As measured, Ba1 O2 (tetragonal, I4/mmm) has a density of 5.43 g/cm³.
Q: What does r²SCAN give for Ba1 O2 [P6_3/mmc, No. 194]?
A: The calculated density is 4.81 g/cm^3, the E_compound − E_competing phases is 248 meV per atom and the cohesion energy is 4.41 eV per atom.

Task: estimate the r²SCAN result for Cu4 In1 Li1 Ti2 [R-3m, No. 166].
Answer: bulk elastic modulus 118 GPa

Task: estimate the r²SCAN+U result for Co1 Lu2 Mo1 O6 [P2_1/m, No. 11].
Answer: largest atomic magnetic moment 2.59 μ_B, saturation magnetization 0.00 T and min(E_non-FM) − E_FM -20 meV per magnetic atom

Q: What does r²SCAN give for LaNi5Sb3 [Cmcm]?
A: The calculated density is 8.39 g/cm^3, the E_compound − E_competing phases is 45 meV per atom, the cohesion energy is 4.29 eV per atom and the total DOS at the Fermi energy is 0.64 per eV per atom.